Computed values

wz-GaN with a cation-site Sc concentration of 45.8%, stress-free, one Ga26Sc22N48 SQS, homogeneous ferroelectric reversal along the path through the layered-hexagonal nonpolar reference by HSE06 on r2SCAN+rVV10 geometries (remark: not checked against measurements) → energy barrier for polarization reversal 117.5 meV per formula unit